When molybdenum cobalt silicide (MoCoSi) in #38 (uniaxially strained by +1.5% along [001]) is calculated with GGA-PBEsol, the longest Mo–neighbour distance in the first coordination sphere is 2.915 Å and the mean transverse normal strain is -0.370 %.